Calculated properties

Task: estimate the r2SCAN result for Cd$_\text{Tl}$ in Pt$_2$Tl$_2$O$_7$ [Fd-3m] (sublattice concentration 1/8).
Answer: energy of substitution -0.18 eV

Q: What does HSE06 give for Sb$_\text{Ge}$ (site 2 of 2) in ordered Ba$_{0.5}$Ca$_{0.5}$RhGe [P4mm] (sublattice concentration 1/8)?
A: The energy of substitution is -0.01 eV.

Q: What does r2SCAN give for Hf$_\text{Y}$ in Ga$_4$CuPt$_3$Y$_2$ [C222] (sublattice concentration 1/6)?
A: The energy of substitution is 1.67 eV.

Task: estimate the PBEsol result for W substituting for Nb in YNb2Pd9 [P4/mmm] (1 in 8).
Answer: energy of substitution 1.98 eV

Q: What does r2SCAN-L give for Li$_\text{Ni}$ in β1-trinickel silicide (sublattice concentration 1/24) (remark: doubtful: it includes the strain energy of another functional's geometry)?
A: The energy of substitution is 0.19 eV.

Q: What does PET-OMat-S+D3(BJ) (machine-learned potential) give for Al$_\text{Hg}$ (site 1 of 2) in ordered Cd$_{0.5}$Hg$_{0.5}$Se [P1] (sublattice concentration 1/8)?
A: The energy of substitution is -1.42 eV.

Q: What does r2SCAN give for Ta$_\text{Sc}$ in NiTiSc [Pnma] (sublattice concentration 1/8)?
A: The energy of substitution is 0.84 eV.

Q: What does AM05 give for Mg$_\text{Ag}$ in CuAg$_2$SbSe$_4$ [I-42m] (sublattice concentration 1/8) (remark: doubtful: it includes the strain energy of another functional's geometry)?
A: The energy of substitution is -2.00 eV.